First-principles data

Calculations on polar o-Hf<sub>0.5</sub>Zr<sub>0.5</sub>O<sub>2</sub> with 3.12% of the cations replaced by Zn and 1.56% of the O sites left vacant as compensation (on a (001) polar-phase template at +2% epitaxial strain, in its own energetically favored orientation, one Zr<sub>16</sub>Hf<sub>15</sub>ZnO<sub>63</sub> quasirandom configuration) with HSE06 on r2SCAN+rVV10 geometries (remark: not checked against measurements) yield a calculated band gap (counting any defect levels) of 5.2 eV.
With HSE06-D3//r2SCAN+rVV10, we obtain for C2H6 adsorbed on bare GaAs(110) (coverage 0.74 per nm², intact) (remark: the same calculation in r2SCAN+rVV10 missed its lab check) an adsorption energy (negative if bound) of -0.34 eV.
With LAK ΔSCF on r2SCAN geometries, we obtain for the O atom (of those within 4 Å) whose 1s level changes most at an O vacancy (charge +2) in amorphous mixed oxide of indium, gallium and zinc in the atomic proportions 3:1:1 (remark: not checked against measurements; a learned potential made the glass; without the cell's charged background, about 0.2 eV higher per unit of positive charge; some sites aren't minima in HSE06; some sites include a lasting rearrangement of the glass) an O 1s ⟨ΔE<sub>b</sub>⟩ over 34 sites (zero at the mean O binding energy of the film without defects) of 0.52 eV, an O 1s chemical shift with respect to the average O 1s binding energy in the defect-free film, lowest of 34 sites of -0.34 eV, a highest of 34 site-resolved oxygen 1s binding-energy shifts, with the oxygen mean in the defect-free film taken as zero of 1.49 eV, a ΔE<sub>B</sub>(O 1s) relative to the O average in the defect-free film (mean of the 5 sites coordinated to 2 In, 1 Ga and 1 Zn) of 0.71 eV and an O 1s core-level shift (CLS) averaged over the 4 sites with 3 In as bonded neighbours and referenced to the mean O binding energy in the defect-free film of 0.20 eV.
With ωB97M-V/SMD//B3LYP-D4, we obtain for the second transition state in the aqueous cleavage of the Zr-O bond of Zr(OSiH3)2(OH)-OSiH3 (a cluster model of a silicate of Zr) by H2O2 (keeping its O-O bond) (3 further explicit waters, etchant at 1 mol/L, a path on which the metal first binds the new group; at this point: 2 H transfers) a Wiberg bond index of the Zr–O bond to the leaving group of 0.73, a partial charge on the central Zr from IAO population analysis of 1.74 e and an IAO charge on the leaving O of -0.94 e.
Calculations on the point defect Zn<sub>i</sub> in alpha-Ga<sub>2</sub>O<sub>3</sub> [R-3c, No. 167] (charge state +2, free-carrier scattering neglected, directionally averaged) with HSE06 (partly with r2SCAN force constants) + T-matrix and Boltzmann transport (remark: the same calculation in r2SCAN missed its lab check on dopants that give free carriers; the defect's scattering is probably a little low) yield a 300 K lattice thermal conductivity at a defect density of 1E17 cm-3 of 14.7 W/m·K, a k<sub>L</sub> (300 K, defect conc. 1e18 cm⁻³) of 14.6 W/m·K, a lattice heat conductivity for 1 × 10¹⁹ defects per cubic centimeter at 300 K of 14.3 W/m·K, a lattice thermal conductivity at 300 K for a defect concentration of 1 × 10²⁰ cm⁻³ of 11.9 W/m·K and a 300 K lattice thermal conductivity at a defect density of 1E21 cm-3 of 6.67 W/m·K.
With r2SCAN+rVV10, we obtain for Ce-alloyed BaTiO<sub>3</sub> perovskite with 1 Ce on the Ti sublattice per 8 formula units (fully relaxed, R3m, pseudocubic setting, a ≤ b ≤ c) (remark: not checked against measurements; the cell is polar, so this may be a frozen ferroelectric's response; includes local shifts around the defects) a polarization estimated from nominal ionic charges of 25.9 μC/cm2.
With ωB97X-D3(BJ), we obtain for the reactant complex of the gas-phase protolysis Al(CH3CH(CH3)O)(CH3)2 + PH3 → Al(CH3CH(CH3)O)(CH3)(PH2) + CH4 (S = 0) a r(H–C) for the bond made in the reaction of 3.83 Å and a Mayer bond index of the H-C bond that the reaction creates of 0.00.
With r²SCAN, we obtain for an In atom (bonded to 6 O; 3.89 Å from the defect) at an O vacancy holding one H (charge +1; as H on metal; the missing O was bonded to 2 In and 2 Zn; nearest metals Zn at 2.2 Å, Zn at 2.3 Å, In at 2.3 Å, In at 2.6 Å and In at 3.0 Å) in amorphous In-Zn oxide (In:Zn = 2:1) (remark: such values missed their lab check, which had only other elements; a learned potential made the glass) a ¹¹⁵In nuclear quadrupole coupling constant (C_Q) of 162 MHz and an asymmetry parameter of the nuclear quadrupole interaction of 0.69.
With BEEF-vdW on rev-vdW-DF2 geometries, we obtain for an ordered monolayer of the thiol C6H5F9S (R-SH → RS* + ½ H2, R = 1H,1H,2H,2H-perfluorohexyl) on bare Au(111) surface (surface density 2.75 molecules per nm², 1 in each cell) (remark: not checked against measurements; without the herringbone reconstruction) a Φ<sub>bare</sub> of 5.37 eV.
Calculations on the aqueous cleavage of the Sn-O bond of Sn(OH)3-OIn(OH)2(H2O) (a cluster model of an oxide of In, Ga, Zn or Sn, such as IGZO or ITO) by water (hydrolysis in pure H₂O, 3 explicit waters in addition to the reactants) with ωB97M-V/SMD//B3LYP-D4 (remark: this method missed its lab check; the metal has fewer neighbors than in many solids, so may react far more easily than its film; the metal may hold too few waters; ωB97M-V's barriers on metals are below measured ones; forms with a further bridge, which can be much lower, were left out) yield a Gibbs free energy of activation ΔG‡ at 25 °C for the greatest climb from the reactants or any previously reached minimum of 43.1 kJ/mol and a log₁₀(k<sub>TST</sub>/s⁻¹) per bond (pure H₂O, 25 °C) of 5.2.
With HSE06 on r2SCAN+rVV10 geometries, we obtain for tetragonal (P42/nmc) ZrO2 with Mg on 3.12% of the cation sites and Nb on 6.25% of the cation sites (stress-free, one quasi-random Zr29Nb2MgO64 cell) (remark: not checked against measurements) a calculated band gap (counting any defect levels) of 5.0 eV.
With rev-vdW-DF2, we obtain for the reaction SiH3CH3* → CH3* + SiH3* on Si-terminated tetragonal WSi2(112) precovered with 18.5 W per nm² (1.24 nm² cell) (remark: this method missed its lab check on clean surfaces' barriers; an adsorbed state may be short-lived; the layer is metastable; only an estimate, as no saddle converged; further bonds break past the saddle) a reverse E<sub>a</sub> relative to isolated adsorbed products of 0.96 eV.
With r2SCAN on r2SCAN+rVV10 geometries, we obtain for a Si atom (bonded to N and 3 C; Si-N 1.72 Å, Si-C 1.85 to 1.93 Å) of intact adsorbed SiMe3(NHSiMe3) on HfO<sub>2</sub>(001) (monoclinic, clean surface) (surface concentration Γ = 0.95 nm⁻²) (remark: the surface is metastable, as it has a lower form; at best metastable, as a reacted form is lower; a bond of the surface opens) a Q<sub>Bader</sub> of Si (ground state) of 2.87 e, a Si Bader charge (core-hole state, incl. hole charge) of 2.15 e and a Bader electron gain ΔN of the adsorbate in response to core ionization (overestimates the transferred charge) of 0.13.
With RPBE//rev-vdW-DF2, we obtain for the reaction Co(acac)3* → Co(CH3C(O)CHC(CH2)O)(acac)2* + H* on Si-terminated CoSi2(111) precovered with 16.1 Si per nm² (1.49 nm² cell, acac: acetylacetonate) (remark: the reactant is unbound in this method, so this means little) an activation energy from the adsorbed reactant of 2.16 eV.
Calculations on the gas-phase ligand exchange WH2Cp2 + Al(N(CH3)2)3 → WH(N(CH3)2)Cp2 + AlH(N(CH3)2)2 with PBE0-D3(BJ)//ωB97X-D3(BJ) (remark: not checked against measurements; the saddle lies below the separated products) yield a 298 K activation enthalpy for the singlet channel measured from the separated-reactant asymptote of 100.9 kJ/mol.
Calculations on the (F<sub>O</sub> + Al<sub>Ti</sub>) complex in rutile (TiO<sub>2</sub>) (charge -1, spin 1/2, about C1 symmetry, nucleus: Al with 5 O at 1.87 to 1.95 Å and 1 F at 1.91 Å, part of the defect, 3.48 Å from the atom with the most spin) with PBEsol on HSE06 geometries yield a ²⁷Al nuclear quadrupole coupling constant (NQCC) of -4.38 MHz and a site spin magnetisation (Voronoi-cell integration) of 0.000 electrons.
With GGA-PBEsol, we obtain for the band of the Si-O stretch of OH bonded to Si (mixed with the bend of OH bonded to Si; motion of the slab's own bonds; the lower in wavenumber of 2 such; 3 modes per cell) at the reacting site before the step O-H* + MoO2Cl2 → O-MoO2Cl* + HCl on Si<sub>0.5</sub>Ge<sub>0.5</sub>(100) surface with OH on the dimer Si and H on the dimer Ge, in a zigzag pattern along each row (1.2 nm² supercell) (remark: not checked against measurements; one random arrangement of the alloy; rough, from few k-points) an IR intensity per cell summed over both in-plane directions of 410 km/mol.
Calculations on O-precovered Ru(0001) (9.8 O per nm²) with adsorbed CHOH (1.02 nm² surface supercell) with RPBE//rev-vdW-DF2 (remark: the same calculation in rev-vdW-DF2 missed its lab check on clean surfaces; an adsorbed state may be short-lived) yield a shift in adsorption energy vs. the clean surface (positive if weaker) of 0.14 eV.
Calculations on the reaction Rh(CH2CHCHCH2)(Cp)* → Rh(CH2CHCHCH2)* + (Cp)* on Rh(211) precovered with 7.9 O per nm² (1.78 nm² surface supercell) with harmonic transition-state theory on RPBE//rev-vdW-DF2 (remark: the layer rearranges into a higher form than its reference, and a lower one may exist; the saddle is mainly another motion than the bond's breaking; may be too fast, as any rise to the separated fragments isn't counted; the reactant is unbound in this method, so this means little) yield a 200 °C forward rate constant, log10(k/s⁻¹) of 9.1, a 300 °C forward rate constant, log10(k/s⁻¹) of 9.8 and a 400 °C forward rate constant, log10(k/s⁻¹) of 10.3.
Calculations on an adsorbed layer of CH<sub>2</sub>CHCH<sub>2</sub> on Al-terminated NiAl(100) (1.0 nm² surface supercell) with rev-vdW-DF2 yield a work function of the adsorbate-covered surface at 4.0 per nm² of 4.28 eV, a mean Bader charge per adsorbate at 4.0 per nm² of -1.64 e, a work function of the adsorbate-covered surface at 5.0 per nm² of 4.43 eV, a mean Bader charge per adsorbate at 5.0 per nm² of -1.43 e, a work function of the adsorbate-covered surface at 6.0 per nm² of 4.53 eV and a mean Bader charge per adsorbate at 6.0 per nm² of -1.11 e.
Calculations on the reaction N-Zr(NMe2)3* + NH3 + NH3 → N-Zr(NH2)(NMe2)2* + HNMe2 + NH3 (co-reactant's ligand exchange; following N-H* + Zr(NMe2)4 → N-Zr(NMe2)3* + HNMe2; the grafted Zr is bonded to one NH and one NH2 of the surface) on β-Si<sub>3</sub>N<sub>4</sub>(0001) with NH<sub>2</sub> at 6.0 × 10¹⁴ cm⁻² and NH at 6.0 × 10¹⁴ cm⁻² (1.50 nm² surface cell) with transition-state theory on RPBE//r2SCAN+rVV10 (remark: r2SCAN+rVV10 missed its lab check on barriers) yield a log10 of the first-order rate constant in s⁻¹ for barrier crossing from the adsorbed state at 100 °C of -1.1.
Calculations on B interstitial in a-NbN (seeded in the largest open-volume sites and relaxed, site-averaged) with r²SCAN (remark: a learned potential made the glass) yield a QTAIM charge of B at the saddle point of the hop with the smallest migration barrier of 0.56 e, an atoms-in-molecules (AIM) volume of B at the saddle of the easiest diffusion jump of 7.0 Å^3, a local magnetic moment of B at the transition state of the lowest-barrier jump of 0 Bohr magnetons and a nearest-neighbour distance of B at the saddle point of the lowest-barrier hop of 1.47 Å.
With transition-state theory on rev-vdW-DF2//r2SCAN+rVV10, we obtain for the ligand transfer F* + Hacac → acac* + HF, which hands acac to a top Ga atom (originally bonded to 3 N and 3 F) on GaN(0001) at θ(F) = 0.75 ML with respect to top-layer Ga (surface unit cell of 1.40 nm²) (remark: r2SCAN+rVV10 missed its lab check on barriers; a higher saddle may lie on the way; other bonds change too; the barrier may be largely the molecule's release from another site; the polar slab has an unscreened field; the products lie above the transition state) a log10 of the first-order rate constant in s⁻¹ for reaction of the adsorbed reactant at 150 °C of 7.8, a log10 of the first-order rate constant in s⁻¹ for reaction of the adsorbed reactant at 250 °C of 8.8 and a log10 of the first-order rate constant in s⁻¹ for reaction of the adsorbed reactant at 350 °C of 9.4.
Calculations on the (La<sub>Ca</sub> + La<sub>Ca</sub>) complex in cubic CaF<sub>2</sub> (lowest-energy configuration for each charge state) with HSE (remark: the spin is unsure; the supercell may bias an open shell's anisotropy; not checked against measurements) yield a lowest eigenvalue of the elastic dipole tensor in charge state 0 (positive for lattice expansion) of 7.3 eV, a second-largest principal component of the elastic dipole tensor for charge state 0 (positive if the defect expands the lattice) of 11.7 eV and a largest principal value of the elastic dipole tensor in charge state 0 (positive for lattice expansion) of 17.4 eV.